Computed values

At the HSE06 level, intermetallic MgYIr2In2 (space group P-3m1) shows a calculated band gap of 0.00 eV. At the GGA-PBEsol level, intermetallic Fe3Pt6Mn2Ni (space group C2/m) (remark: not the ground state) shows a calculated band gap of 0.00 eV. According to rVV10, Li2Ga2S3Se (space group R3m) has a density of states within about 0.2 eV of the Fermi level of 0.682 states/eV per atom. At the r2SCANh level, Ag2CdGeS2Se2 (space group Fmm2) shows a calculated smallest direct gap of 1.130 eV. According to GGA-PBEsol, BaPdGeSi2 (space group I4mm) has an energy of formation of -0.60 eV per atom. According to PET-OMAD-S (machine-learned potential), ZrSi2C3 (space group Pmm2) has a shear modulus (Hill average) of 67.60 GPa, a Young's modulus (Hill average) of 180.0 GPa, a Poisson's ratio (Hill average) of 0.331, a longitudinal speed of sound in a polycrystal of 8.006 km/s, a transverse speed of sound in a polycrystal of 4.023 km/s and an elastic Debye temperature of 584.2 K. At the AM05 level, the aluminum sulfide Al2S3 (space group I4_1md) shows a volume of 24.0 Å³ per atom. According to HSE06, LaYSeS (space group R3m) (remark: without LO-TO splitting) has a top optical phonon of 297 cm⁻¹.